Calculated properties

PBEsol run on ScInN₂ (space group R3̄m), +1.5% uniaxial strain along [1-100] finished: energy relative to the unstrained cell = 2.639 meV/atom, uniaxial stress, positive in tension = 4.644 GPa
rSCAN run on RbCdSb (space group P4/nmm), +2.4% biaxial strain in the (001) plane (remark: doubtful) finished: energy relative to the unstrained cell = 5.304 meV/atom
LDA run on LaAgO₂ (space group R3̄m), -2% uniaxial strain along [0001] finished: energy relative to the unstrained cell = 3.626 meV/atom, uniaxial stress, positive in tension = -3.037 GPa
PET-MAD-S 1.6 (machine-learned potential) run on Ge3SiO8 (space group R-3), -3% biaxial strain in the (10-10) plane, other dimensions held finished: energy relative to the unstrained cell = 35.40 meV/atom, mean in-plane stress, positive in tension = -24.61 GPa
PET-OMAD-S (machine-learned potential) run on PtCu₅ (space group C2/m), +1% uniaxial strain along [001], other dimensions held finished: energy relative to the unstrained cell = 0.932 meV/atom, uniaxial stress, positive in tension = 2.432 GPa
MACE-MPA-0 (machine-learned potential) run on HfZrTi₂O₈ (space group I4̄), +2.4% biaxial strain in the (001) plane, other dimensions held finished: energy relative to the unstrained cell = 20.07 meV/atom, mean in-plane stress, positive in tension = 11.62 GPa
PBE+D3(BJ) run on Zn₃Bi₂S₂Cl₈ (space group C2/m), -1% biaxial strain in the (001) plane finished: energy relative to the unstrained cell = 1.456 meV/atom, mean in-plane stress, positive in tension = -0.720 GPa
PET-OMAD-S+D3(BJ) (machine-learned potential) run on Sc₅In₂GaN₈ (space group Cm), +0.75% uniaxial strain along [100] finished: energy relative to the unstrained cell = 0.673 meV/atom, uniaxial stress, positive in tension = 2.613 GPa
GFN1-xTB (tight binding) run on GeSi₅ (space group Imm2), +3.6% shear strain between [100] and [001] finished: energy relative to the unstrained cell = 4.907 meV/atom, shear stress = 1.949 GPa
PET-MAD-S 1.6 (machine-learned potential) run on PbSeO₃, freestanding sheet, -0.75% biaxial strain in its plane finished: energy relative to the unstrained cell = 0.360 meV/atom, mean in-plane stress, positive in tension = -0.196 N/m
MACE-MPA-0 (machine-learned potential) run on TlLuS₂ (space group R3̄m), +1% uniaxial strain along [0001] finished: energy relative to the unstrained cell = 0.554 meV/atom, uniaxial stress, positive in tension = 0.694 GPa
PET-OMat-S (machine-learned potential) run on sinoite (Si₂N₂O), +2% uniaxial strain along [100] finished: energy relative to the unstrained cell = 4.189 meV/atom, uniaxial stress, positive in tension = 5.558 GPa
PET-OMat-S (machine-learned potential) run on NiAs-type CrTe, +1% biaxial strain in the (0001) plane (remark: not the ground state) finished: energy relative to the unstrained cell = 1.429 meV/atom, mean in-plane stress, positive in tension = 0.947 GPa
PBE run on Na₂TeO₃ (space group Pma2), +1.5% uniaxial strain along [100], other dimensions held (remark: doubtful: it includes the strain energy of another functional's geometry) finished: energy relative to the unstrained cell = -1.707 meV/atom
PBE run on MgAl₂O₄ (space group Imma), +2.4% biaxial strain in the (010) plane, other dimensions held finished: energy relative to the unstrained cell = 15.32 meV/atom, mean in-plane stress, positive in tension = 10.15 GPa
PBEsol run on rock-salt CdO, +0.8% uniaxial strain along [110] finished: energy relative to the unstrained cell = 0.315 meV/atom, uniaxial stress, positive in tension = 0.971 GPa
PBE+D3(BJ) run on ZrPtP₂Cl₂ (space group Pm), +1% uniaxial strain along [100] finished: energy relative to the unstrained cell = 0.438 meV/atom, uniaxial stress, positive in tension = 0.648 GPa
optB88-vdW run on rutile SnO₂ (space group P4₂/mnm), +1.6% uniaxial strain along [001] finished: energy relative to the unstrained cell = 2.522 meV/atom, uniaxial stress, positive in tension = 3.845 GPa
PET-OMAD-S (machine-learned potential) run on GaAl2As3 (space group P3m1), -2% biaxial strain in the (11-20) plane finished: energy relative to the unstrained cell = 7.930 meV/atom, mean in-plane stress, positive in tension = -2.797 GPa
PET-OMAD-S (machine-learned potential) run on HfTiC₂ (space group C2/m), +2.4% biaxial strain in the (100) plane finished: energy relative to the unstrained cell = 18.06 meV/atom, mean in-plane stress, positive in tension = 10.66 GPa
PBEsol run on willemite-II Si₃N₄, -0.5% biaxial strain in the (001) plane finished: energy relative to the unstrained cell = 0.544 meV/atom, mean in-plane stress, positive in tension = -1.762 GPa
PET-OMat-S (machine-learned potential) run on Hf₂NbVO₈ (space group Cmm2), -3% uniaxial strain along [100], other dimensions held finished: energy relative to the unstrained cell = 15.92 meV/atom, uniaxial stress, positive in tension = -14.29 GPa
Tersoff (force field) run on 8H-SiC, +1.6% biaxial strain in the (0001) plane, other dimensions held finished: energy relative to the unstrained cell = 9.478 meV/atom, mean in-plane stress, positive in tension = 9.347 GPa
PBEsol run on glaserite-type K3NaSe2O8 (space group P-3m1), +1.5% uniaxial strain along [1-100] finished: energy relative to the unstrained cell = 0.511 meV/atom, uniaxial stress, positive in tension = 0.677 GPa